calcium rhodium germanide CaRh2Ge2 (No. 139), (100) surface, 4.1 Å thick film by r2SCAN => electronic density of states near the Fermi level (within about 0.2 eV) 0.628 states/eV per atom
calcium nickel silicide CaNiSi2 (No. 63), (001) surface, 7.8 Å thick film by mBEEF => electronic density of states near the Fermi level (within about 0.2 eV) 0.476 states/eV per atom
Pt-Ag compound PtAg3 (No. 166), (11-20) surface, 7.0 Å thick film by PBEsol (remark: doubtful) => electronic density of states near the Fermi level (within about 0.2 eV) 0.438 states/eV per atom
SiC (No. 8) by PBEsol => electronic density of states near the Fermi level (within about 0.2 eV) 0.148 states/eV per atom